Task: estimate the DFT-r2SCAN result for Co<sub>6</sub>Ir<sub>6</sub>MoTa<sub>2</sub>W (Imm2) (remark: doubtful: the cells may be in different spin or electronic states, so their differences needn't come from the stated change).
Answer: density 16.85 g/cm³, average distance from each atom to its closest neighbor 2.562 angstrom, average nearest-neighbor distance around W (CN = 12) 2.664 angstrom and average nearest-neighbor distance around Mo (CN = 12) 2.664 angstrom

Q: What does DFT-r2SCAN give for Ag<sub>4</sub>Al<sub>4</sub>CdIn<sub>3</sub>Sc<sub>4</sub> (Immm)?
A: The density is 6.326 g/cm³, the average distance from each atom to its closest neighbor is 2.988 angstrom, the lattice parameter a is 8.465 angstrom, the unit-cell parameter b is 8.503 angstrom, the lattice constant c is 8.578 angstrom and the average nearest-neighbor distance around In (CN = 12) is 3.015 angstrom.